N diffusion along the Σ3 (110) twist grain boundary in bcc Mo; r2SCAN (remark: this method missed its lab check); migration barrier of the interstitial N (along [1-12]): 1.66 eV; migration barrier of the interstitial N (along [1-1-1]): 1.69 eV